Simulation summary

## amorphous InGaZnO4 (cooled at 270 K/ps), O atom (bonded to 1 In, 1 Ga and 2 Zn at 1.91 to 2.19 Å), defect-free, quenched sample 2
LAK on r2SCAN geometries results
remark: such values missed their lab check; a learned potential made the glass
¹⁷O quadrupolar coupling constant C_Q: -2.27 MHz